Computed values

[GW (G₀W₀@r2SCAN)] BSO4F (space group R3, no. 146): computed band gap = 11.3 eV
[G0W0 with spin-orbit coupling] MgAlBiTe (space group R3m, no. 160): computed band gap = 0.8 eV